Computed values

crystal	space group	case	functional	remark	photon energy at α = 1 × 10⁴ cm⁻¹ including spin-orbit coupling (SOC) [eV]
ThTeF2	Pmmn	gap: HSE06, wavelength: 589, thickness: 500	PBE with spin-orbit coupling, by independent particles and with the shift to HSE06's gap, where absorption reaches 1 per μm	by direct transitions alone, 0.09 eV above the indirect gap	1.94